compound & space group & functional & remark & result \\
\hline
Ba₄PBiO & I4mm & vdW-DF-cx & - & lowest q = 0 optical phonon frequency ν_opt (minus sign if imaginary) 33.18 cm⁻¹ \\
Al₂RuW & Cmcm & PET-MAD-S 1.6 (machine-learned potential) & - & atomic volume 14.5 Å³ per atom \\
Ga₂CuLa & R-3m & HSE12s & - & N(E) within ~0.2 eV of E_F 0.391 states/eV per atom; Fermi-surface average of v_F 6.487 10⁵ m/s \\
Al₃Cu₂Ta₃ & P3m1 & r2SCAN & doubtful & room-temperature resistivity 94.7 μΩ cm \\